According to rev-vdW-DF2, Hf(NH<sub>2</sub>)Br<sub>3</sub>* → Hf(NH<sub>2</sub>)Br<sub>2</sub>* + Br* on Hf/N-terminated HfN(100) has a d(Hf–Br) at the transition state for the bond being cleaved of 3.80 angstrom, an abs(ν<sub>imag</sub>) at the TS, rigid slab of 47 cm-1, a Q<sub>ads</sub>^TS (Bader, net) of -1.03 e and a ZPE(TS) − ZPE(reactant state) of -0.02 eV.